DFT results

Within r²SCAN, S interstitial migration in Ti2N (dititanium nitride) in P42/mnm (at rest S takes a site of N and pushes that atom out, at the highest saddle for diffusion along [001], S next to 8 Ti and 4 N) is found to have a d_min(S-Ti) of 2.24 angstrom, a d_min(S-N) of 2.70 angstrom, a separation of the sulfur atom from the closest ideal S-neighboring titanium lattice site of 1.93 angstrom and a sulfur hopping distance of 1.51 angstrom.